Computed values

Calculations on the (11-20) surface of CoPtNi5 in R3m (6.4 Å film) with DFT-LDA yield a magnetic moment per atom of 0.8 μ_B/atom.